First-principles data

crystal; symmetry; case; method; remark; result; observed
antimony selenide iodide (SbSeI); P2₁/c; Br substitutional on I (Br_{I}), sublattice concentration 1/12; HSE06@PBE; -; "computed largest gap near E_F 1.893 eV; computed occupied-unoccupied gap 1.893 eV"; undoped SbSeI (Pnma): band gap 1.7 eV (single crystal, indirect)
Li₄IrO₄; I4/m; (101) face, slab thickness = 9.8 Å; TASK; not the ground state; magnetic moment 0.33 μB per atom; -
Mg₇CuPb₄; Fd3̄m; far configuration; PBEsol; -; d_min(Cu–Cu) 5.839 Å; -
TlIn₄I₅; Immm; neutral I vacancy (V_{I}) (site 1 of 3), 30-atom cell, μ_i = μ_i(pure element); PBEsol; -; formation energy 2.61 eV; -
Hf₃NbAl₈; Cm; Zn substitutional on Al (Zn_{Al}) (site 2 of 4), sublattice concentration 1/24; WC; -; average DOS within approximately ±0.4 eV of the Fermi level 0.388 states/eV per atom; -
In₂Ga₆As₅Sb₃; P3m1; Sn substitutional on Sb (Sn_{Sb}) (next to 1 Ga and 3 In), sublattice concentration 1/9; SG4; doubtful: it includes the strain energy of another functional's geometry; substitution energy E_sub 0.23 eV; -
Sr₄PSbICl; P2/m; -; r2SCAN; -; volume per atom 35.8 Å3/atom; -
trisilver arsenate (Ag₃AsO₄); P4̄3n; Na substitutional on As (Na_{As}), sublattice concentration 1/4; r2SCAN; -; substitution energy E_sub 5.29 eV; -
Y₂FeRu₃As₂P₂; C2; -; LDA; -; average DOS within approximately ±0.4 eV of the Fermi level 0.481 states/eV per atom; -
ZrTi2N3; P-3m1; Hf substituting for Zr, 1 in 8; PBEsol; -; average DOS within approximately ±0.4 eV of the Fermi level 0.377 states/eV per atom; -
Ag2ClF2; Fddd; (001) surface, 4.7 Å film; optB88-vdW; -; γ_surf 0.43 J/m²; -
Y₂Pt₂Bi; P4/mbm; (100) face, slab thickness = 15.8 Å; HSE03+SOC; -; work function 3.26 eV; -